Calculated properties

At the PBEsol level, the Ruddlesden-Popper form of Sr5Ti4O13 ((001) film clamped to the lattice of LaNiO3, space group Ccce, the ideal Ruddlesden-Popper cell's axes a ≤ b) (remark: the same calculation in PBEsol on the r2SCAN+rVV10 structure missed its lab check) shows a high-frequency dielectric constant along a of 5.92, a clamped-ion permittivity along the b axis of 5.92 and a c-axis electronic dielectric constant of 5.60.
At the r2SCAN level, the Ge_Y defect in C-type O3Y2 (Y site with O coordination number 6 and average bond distance 2.28 Å, supercell moment 0 μB for charge -1, 1 μB for charge -2, metastable atomic arrangement for charge -1) (remark: one vibration describes it poorly; from an extrapolated curve; such values missed their lab check) shows a Huang–Rhys factor in charge state -2, starting from the geometry of charge state -1 of 66.
According to LAK ΔSCF on r2SCAN geometries, an In atom (with a share of the trapped electrons; neighbours O at 2.06, 2.10, 2.24 and 2.32 Å; nearest metal In at 2.66 Å; 5.21 Å from the defect) at interstitial H (charge -1; as a hydroxyl; nearest metals In at 2.5 Å, In at 2.5 Å, In at 2.8 Å, In at 3.0 Å and In at 3.3 Å) in amorphous indium gallium oxide with an atomic In:Ga ratio of 3:1 (remark: not checked against measurements; a learned potential made the glass; it may ionize in a larger cell; metals trap two of the electrons, and in HSE06 such forms are almost never as stable as charge +1; includes a lasting rearrangement of the glass; without the cell's charged background, about 0.2 eV higher per unit of positive charge) has an In 3d XPS binding energy shift vs. the mean over In atoms in the defect-free film of -0.41 eV.
According to DD-PBE0 on HSE06 geometries, the Ta_Ga defect in zinc blende AsGa [#216] (charge +1, spin 1/2, about D2d symmetry, nucleus: As with 3 Ga at 2.48 to 2.50 Å and 1 Ta at 2.50 Å, 2.5 Å from the atom with the most spin, mean of 4 alike) has a ⁷⁵As nuclear quadrupole coupling constant of -75.6 MHz and a spin-up minus spin-down electron count in the atom's Voronoi cell of 0.011 electrons.
At the HSE06-D3(BJ)//r2SCAN+rVV10 level, the reaction Ge2H6(g) → GeH3* + GeH3* (dissociative adsorption; GeH3 goes to the Ge atom and GeH3 to the Ga atom) at the two atoms of one dimer (bare Ge and bare Ga) on otherwise H-passivated Ge(001)-2×1 surface (2.56 nm² surface cell) (remark: r2SCAN+rVV10 missed its lab check on barriers) shows a forward reaction barrier from the adsorbed state of 0.83 eV, a relative energy of the transition state (zero = separated reactants) of 0.08 eV and a max(E_j − E_i) over all states i and later states j of the reaction path of 0.83 eV.
At the r2SCAN level, a Zn atom (bonded to 4 O; 3.21 Å from the defect) at an O vacancy holding one H (charge -1; as H on metal; the missing O was bonded to 1 In, 1 Ga and 1 Zn; nearest metals In at 1.7 Å, Ga at 1.8 Å, Ga at 2.7 Å, Ga at 3.1 Å and In at 3.7 Å) in In-Ga-Zn oxide (amorphous, 3:2:1 metal atomic ratio) (remark: not checked against measurements; a learned potential made the glass; metals trap two of the electrons, and in HSE06 such forms are almost never as stable as charge +1; includes a lasting rearrangement of the glass; without the cell's charged background, about 0.2 eV higher per unit of positive charge; with the core hole its sign may differ) shows a Zn 1s binding energy shift without final-state effects, relative to the Zn average in the defect-free film of -0.49 eV and an initial-state ΔBE(Zn 1s) vs. the same atom without the defect of -0.79 eV.
At the r2SCAN level, the Ru_Ti defect in rutile (O2Ti) (total spin moment of 2 μB in the 0 charge state and 1 μB in the -1 charge state) (remark: depends on the cell's size; the host also self-traps holes; such barriers missed their lab check, and real ones can be far lower) shows a classical hole capture barrier at charge -1 from the configuration coordinate diagram of 0.40 eV and a Marcus barrier for valence-band hole capture by the -1 charge state of 0.44 eV.
At the PBE0-D3(BJ)/SMD//B3LYP-D4 level, the aqueous oxidation of the Si-Si bond of SiH(SiH3)(OH)-SiH3 (a cluster model of silicon) by ClO⁻ (3 further explicit waters, etchant at 1 mol/L, one-step oxidation) (remark: this method missed its lab check; only the oxidant's O transfer was searched, and its Cl transfer may be much faster) shows a Gibbs free energy barrier at 25 °C (largest rise from the reactants or any preceding minimum) of 42.8 kJ/mol and a log10 of the pseudo-first-order Eyring rate constant per bond in s⁻¹ at 25 °C and 1 mol/L etchant of 5.3.
At the level of a mean-field microkinetic model on r2SCAN+rVV10//rev-vdW-DF2 (worse than guessing on published processes), thermal ALD of Ni on Ni(111) from Ni(Me-amd)2, then O2, then NH3 (doses: 10 Pa for 2 s then 100 Pa for 10 s then 100 Pa for 10 s, with 5 s purges, Me-amd: N,N'-dimethylacetamidinate) (remark: this model missed its lab check; the model has no sink for the precursor's carbon, so any that stays limits growth; saturation is unsure, as dense layers rebuild the surface; self-limited growth) shows a net GPC (Ni, 300 °C) of 1.6 atoms/nm² and a net GPC (Ni, 400 °C) of 2.9 atoms/nm².
At the RPBE level, a single Mn adatom on Cu(111) under 1.5% of biaxial compression (remark: not checked against measurements) shows an E_d (hopping, easiest direction) of 0.024 eV.
At the harmonic transition-state theory on RPBE//rev-vdW-DF2 level, SiClF* → SiF* + Cl* on Co/Si-terminated CoSi2(110) shows a log10(k_1/s⁻¹), forward step, T = 200 °C of 8.7, a log10(k_1/s⁻¹), forward step, T = 300 °C of 9.4, a log10(k_1/s⁻¹), forward step, T = 400 °C of 9.9 and a base-10 logarithm of the per-site reverse rate constant in s⁻¹ at 300 °C and unit coverages of 6.7.
At the HSE06 on r2SCAN geometries level, an extra Ir atom in amorphous silicon oxycarbide with 9% C and no H (charge +3, Fermi level at mid-gap, mean over cells' lowest sites) (remark: not checked against measurements; the glass is a bond-switching model) shows a formation energy with μ_Ir set to the energy of an isolated Ir atom of 1.64 eV.